Computed values

amorphous In-Ga-Zn oxide (In:Ga:Zn = 1:3:2), O atom (bonded to 1 In and 2 Ga; 3.24 Å from the defect) at an O vacancy (charge 0; the missing O was bonded to 2 In and 1 Ga; nearest metals In at 1.6 Å, Ga at 1.9 Å, In at 2.0 Å, Ga at 3.2 Å and Ga at 3.2 Å) / r2SCAN (remark: such values missed their lab check; a learned potential made the glass) / ¹⁷O QCC (C_Q) 5.43 MHz / electric-field-gradient (EFG) asymmetry η 0.08
amorphous In-Ga-Zn oxide (In:Ga:Zn = 4:2:3), O atom (bonded to 3 In and 1 Ga at 1.90 to 2.29 Å), defect-free, quenched sample 6 / r2SCAN (remark: such values missed their lab check; a learned potential made the glass) / ¹⁷O QCC (C_Q) 3.74 MHz / electric-field-gradient (EFG) asymmetry η 0.20
amorphous In₂O₃, O atom (bonded to 3 In; 3.71 Å from the defect) at interstitial H (charge +1; as a hydroxyl; nearest metals In at 2.7 Å, In at 2.7 Å, In at 2.7 Å, In at 2.8 Å and In at 2.9 Å) / r2SCAN (remark: such values missed their lab check; a learned potential made the glass) / ¹⁷O QCC (C_Q) 4.68 MHz / electric-field-gradient (EFG) asymmetry η 0.07
amorphous phase of In-Ga-Zn-O with 1:1:4 cation stoichiometry, O atom (bonded to 1 Ga and 2 Zn; 3.56 Å from the defect) at an O vacancy holding one H (charge -1; as H on metal; the missing O was bonded to 1 Ga and 2 Zn; nearest metals Ga at 1.9 Å, Zn at 2.0 Å, Zn at 2.5 Å, Zn at 3.5 Å and Zn at 3.6 Å) / HSE06 on r²SCAN geometries (remark: such values missed their lab check; a learned potential made the glass; metals trap two of the electrons, and in HSE06 such forms are almost never as stable as charge +1; includes a lasting rearrangement of the glass) / ¹⁷O QCC (C_Q) 4.17 MHz
amorphous phase of In-Ga-Zn-O with 3:1:1 cation stoichiometry, O atom (bonded to 3 In; 2.88 Å from the defect) at interstitial H (charge +1; as a hydroxyl; nearest metals Zn at 2.4 Å, In at 2.6 Å, Ga at 2.7 Å, In at 3.1 Å and In at 3.1 Å) / r2SCAN (remark: such values missed their lab check; a learned potential made the glass) / ¹⁷O QCC (C_Q) 4.83 MHz / electric-field-gradient (EFG) asymmetry η 0.72
amorphous In-Ga-Zn oxide (In:Ga:Zn = 2:1:1), O atom (of a hydroxyl; neighbours In at 2.17 Å (which has 5 O), In at 2.29 Å (6 O), In at 2.37 Å (6 O); H at 0.986 Å; 0.99 Å from the defect) at interstitial H (charge +1; as a hydroxyl; nearest metals In at 2.5 Å, Ga at 2.7 Å, In at 2.7 Å, In at 2.8 Å and In at 3.1 Å) / HSE06 on r²SCAN geometries (remark: such values missed their lab check; a learned potential made the glass; the sign means little, as η is near 1) / ¹⁷O QCC (C_Q) -5.09 MHz / electric-field-gradient (EFG) asymmetry η 0.97
amorphous In-Ga-Zn oxide (In:Ga:Zn = 3:2:1), O atom (bonded to 3 In and 1 Ga; 2.65 Å from the defect) at interstitial H (charge -1; as H on metal; nearest metals In at 1.9 Å, In at 2.0 Å, Ga at 2.8 Å, Ga at 3.0 Å and In at 3.5 Å) / r2SCAN (remark: such values missed their lab check; a learned potential made the glass; the structure isn't a minimum in HSE06; usually not the lowest form at this charge) / ¹⁷O QCC (C_Q) -1.91 MHz / electric-field-gradient (EFG) asymmetry η 0.67
a-In-Zn-O (cation ratio In:Zn = 1:3), O atom (bonded to 2 In and 2 Zn; 2.85 Å from the defect) at an O vacancy (charge 0; the missing O was bonded to 4 Zn; nearest metals Zn at 1.5 Å, Zn at 1.9 Å, Zn at 2.2 Å, Zn at 2.3 Å and Zn at 3.3 Å) / r2SCAN (remark: such values missed their lab check; a learned potential made the glass; includes a lasting rearrangement of the glass) / ¹⁷O QCC (C_Q) -2.41 MHz / electric-field-gradient (EFG) asymmetry η 0.35
low-density amorphous InGaZnO₄ (5.53 g/cm³), O atom (neighbours Ga at 1.87 Å (which has 4 O), Zn at 2.02 Å (4 O), In at 2.24 Å (6 O), In at 2.50 Å (5 O); 3.08 Å from the defect) at interstitial H (charge -1; as H on metal; nearest metals Zn at 1.8 Å, In at 1.9 Å, Ga at 2.6 Å, Zn at 2.7 Å and Ga at 3.4 Å) / HSE06 on r²SCAN geometries (remark: such values missed their lab check; a learned potential made the glass; usually not the lowest form at this charge) / ¹⁷O QCC (C_Q) 3.43 MHz / electric-field-gradient (EFG) asymmetry η 0.25
a-Ga-Zn-O (cation ratio Ga:Zn = 1:5), O atom (bonded to 1 Ga and 2 Zn; 3.58 Å from the defect) at an O vacancy holding one H (charge +1; as H on metal; the missing O was bonded to 2 Ga and 1 Zn; nearest metals Ga at 1.7 Å, Zn at 1.8 Å, Ga at 3.0 Å, Zn at 3.5 Å and Zn at 3.5 Å) / r2SCAN (remark: such values missed their lab check; a learned potential made the glass; includes a lasting rearrangement of the glass) / ¹⁷O QCC (C_Q) 4.52 MHz / electric-field-gradient (EFG) asymmetry η 0.46
a-Ga-Zn-O (cation ratio Ga:Zn = 2:1), O atom (bonded to 2 Ga and 1 Zn; to 2 Ga and 2 Zn without the defect; 2.92 Å from the defect) at an O vacancy holding one H (charge +1; as H on metal; the missing O was bonded to 2 Ga and 1 Zn; nearest metals Ga at 1.8 Å, Zn at 2.2 Å, Ga at 2.8 Å, Ga at 3.1 Å and Ga at 3.3 Å) / r2SCAN (remark: such values missed their lab check; a learned potential made the glass) / ¹⁷O QCC (C_Q) 5.20 MHz / electric-field-gradient (EFG) asymmetry η 0.55
a-In-Ga-O (cation ratio In:Ga = 3:1), O atom (bonded to 1 In and 2 Ga; 2.88 Å from the defect) at an O vacancy holding two H (charge +2; as one H on metal and a hydroxyl; the missing O was bonded to 2 In and 2 Ga; nearest metals Ga at 2.0 Å, In at 2.2 Å, Ga at 2.2 Å, In at 2.7 Å and Ga at 3.4 Å) / r2SCAN (remark: such values missed their lab check; a learned potential made the glass) / ¹⁷O QCC (C_Q) 4.83 MHz / electric-field-gradient (EFG) asymmetry η 0.40
amorphous phase of In-Ga-Zn-O with 2:1:3 cation stoichiometry, O atom (bonded to 1 In and 3 Zn; 3.40 Å from the defect) at interstitial H (charge -1; as a hydroxyl; nearest metals Zn at 2.5 Å, Zn at 2.5 Å, Zn at 2.6 Å, In at 2.7 Å and In at 2.7 Å) / r2SCAN (remark: such values missed their lab check; a learned potential made the glass; metals trap two of the electrons, and in HSE06 such forms are almost never as stable as charge +1; includes a lasting rearrangement of the glass; the sign means little, as η is near 1) / ¹⁷O QCC (C_Q) -2.83 MHz / electric-field-gradient (EFG) asymmetry η 0.94
a-In-Ga-O (cation ratio In:Ga = 2:1), O atom (bonded to 2 In and 2 Ga; 3.04 Å from the defect) at an O vacancy holding one H (charge +1; as H on metal; the missing O was bonded to 2 In and 1 Ga; nearest metals In at 2.0 Å, In at 2.1 Å, Ga at 2.8 Å, In at 3.1 Å and Ga at 3.2 Å) / HSE06 on r²SCAN geometries (remark: such values missed their lab check; a learned potential made the glass; includes a lasting rearrangement of the glass) / ¹⁷O QCC (C_Q) 4.71 MHz
amorphous In-Ga-Zn oxide (In:Ga:Zn = 1:2:1), O atom (bonded to 1 In and 2 Ga; 3.98 Å from the defect) at an O vacancy holding one H (charge -1; as H on metal; the missing O was bonded to 1 In, 2 Ga and 1 Zn; nearest metals Ga at 1.6 Å, In at 1.8 Å, Ga at 2.1 Å, Zn at 2.6 Å and Zn at 3.6 Å) / HSE06 on r²SCAN geometries (remark: such values missed their lab check; a learned potential made the glass; metals trap two of the electrons, and in HSE06 such forms are almost never as stable as charge +1) / ¹⁷O QCC (C_Q) 5.73 MHz
a-Ga-Zn-O (cation ratio Ga:Zn = 1:1), O atom (bonded to 2 Ga and 1 Zn; 3.61 Å from the defect) at interstitial H (charge +1; as a hydroxyl; nearest metals Ga at 2.4 Å, Ga at 2.6 Å, Zn at 2.6 Å, Zn at 2.6 Å and Zn at 2.6 Å) / HSE06 on r²SCAN geometries (remark: such values missed their lab check; a learned potential made the glass; includes a lasting rearrangement of the glass) / ¹⁷O QCC (C_Q) 5.88 MHz
amorphous phase of In-Ga-Zn-O with 2:1:2 cation stoichiometry, O atom (bonded to 1 Ga and 3 Zn at 1.94 to 2.07 Å), undefected host, quenched structure no. 3 / HSE06 on r²SCAN geometries (remark: such values missed their lab check; a learned potential made the glass) / ¹⁷O QCC (C_Q) -1.75 MHz
a-In-Ga-O (cation ratio In:Ga = 1:5), O atom (bonded to 3 Ga at 1.80 to 1.98 Å), undefected host, quenched structure no. 1 / r²SCAN with semicore states (remark: such values missed their lab check; a learned potential made the glass) / ¹⁷O QCC (C_Q) 5.37 MHz
a-In-Ga-O (cation ratio In:Ga = 1:1), O atom (bonded to 3 In and 1 Ga; 3.22 Å from the defect) at an O vacancy (charge 0; the missing O was bonded to 3 In; nearest metals In at 1.7 Å, In at 1.9 Å, In at 2.6 Å, Ga at 3.4 Å and Ga at 3.5 Å) / LAK on r²SCAN geometries (remark: such values missed their lab check; a learned potential made the glass) / ¹⁷O QCC (C_Q) 0.98 MHz
amorphous phase of In-Ga-Zn-O with 2:3:1 cation stoichiometry, O atom (bonded to 3 In and 1 Zn; 3.65 Å from the defect) at an O vacancy holding two H (charge +2; as one H on metal and a hydroxyl; the missing O was bonded to 2 In, 1 Ga and 1 Zn; nearest metals Ga at 1.8 Å, In at 2.2 Å, Zn at 2.5 Å, In at 2.5 Å and In at 3.6 Å) / HSE06 on r²SCAN geometries (remark: such values missed their lab check; a learned potential made the glass) / ¹⁷O QCC (C_Q) -2.38 MHz
a-Ga-Zn-O (cation ratio Ga:Zn = 5:1), O atom (bonded to 3 Ga; 3.85 Å from the defect) at interstitial H (charge +1; as a hydroxyl; nearest metals Zn at 2.4 Å, Ga at 2.6 Å, Ga at 2.6 Å, Zn at 2.8 Å and Zn at 2.8 Å) / r2SCAN (remark: such values missed their lab check; a learned potential made the glass) / ¹⁷O QCC (C_Q) 5.20 MHz / electric-field-gradient (EFG) asymmetry η 0.57
amorphous phase of In-Ga-Zn-O with 2:2:1 cation stoichiometry, O atom (bonded to 1 In, 1 Ga and 1 Zn; 2.51 Å from the defect) at interstitial H (charge +1; as a hydroxyl; nearest metals Zn at 2.3 Å, In at 2.5 Å, Zn at 2.6 Å, In at 2.6 Å and In at 2.8 Å) / r2SCAN (remark: such values missed their lab check; a learned potential made the glass) / ¹⁷O QCC (C_Q) 5.43 MHz / electric-field-gradient (EFG) asymmetry η 0.33
amorphous phase of In-Ga-Zn-O with 1:1:2 cation stoichiometry, O atom (bonded to 2 In and 2 Zn; 3.25 Å from the defect) at interstitial H (charge -1; as H on metal; nearest metals Zn at 1.7 Å, In at 2.1 Å, Zn at 2.3 Å, Ga at 2.6 Å and In at 3.2 Å) / r2SCAN (remark: such values missed their lab check; a learned potential made the glass; usually not the lowest form at this charge) / ¹⁷O QCC (C_Q) -3.61 MHz / electric-field-gradient (EFG) asymmetry η 0.53
amorphous Ga₂O₃, O atom (bonded to 4 Ga at 1.93 to 2.10 Å), undefected host, quenched structure no. 3 / LAK on r²SCAN geometries (remark: such values missed their lab check; a learned potential made the glass) / ¹⁷O QCC (C_Q) 3.16 MHz
amorphous phase of In-Ga-Zn-O with 10:1:1 cation stoichiometry, O atom (bonded to 4 In; 3.59 Å from the defect) at an O vacancy holding one H (charge -1; as H on metal; the missing O was bonded to 4 In; nearest metals In at 2.2 Å, In at 2.2 Å, In at 2.2 Å, In at 2.3 Å and In at 3.6 Å) / r2SCAN (remark: such values missed their lab check; a learned potential made the glass; it may ionize in a larger cell; metals trap two of the electrons, and in HSE06 such forms are almost never as stable as charge +1) / ¹⁷O QCC (C_Q) -1.56 MHz / electric-field-gradient (EFG) asymmetry η 0.65
amorphous phase of In-Ga-Zn-O with 1:4:1 cation stoichiometry, O atom (bonded to 1 In and 2 Ga at 1.90 to 2.20 Å), undefected host, quenched structure no. 1 / r2SCAN (remark: such values missed their lab check; a learned potential made the glass) / ¹⁷O QCC (C_Q) 5.66 MHz / electric-field-gradient (EFG) asymmetry η 0.37
amorphous In-Zn oxide (In:Zn = 1:1), O atom (bonded to 2 In and 2 Zn at 1.94 to 2.25 Å), defect-free, quenched sample 2 / LAK on r²SCAN geometries (remark: such values missed their lab check; a learned potential made the glass) / ¹⁷O QCC (C_Q) 1.11 MHz
amorphous In-Ga-Zn oxide (In:Ga:Zn = 1:3:6), O atom (bonded to 3 Zn; 2.76 Å from the defect) at an O vacancy holding two H (charge +2; as one H on metal and a hydroxyl; the missing O was bonded to 1 In, 1 Ga and 1 Zn; nearest metals Ga at 2.1 Å, Zn at 2.5 Å, In at 2.7 Å, Zn at 3.3 Å and Ga at 3.5 Å) / r2SCAN (remark: such values missed their lab check; a learned potential made the glass) / ¹⁷O QCC (C_Q) 4.48 MHz / electric-field-gradient (EFG) asymmetry η 0.60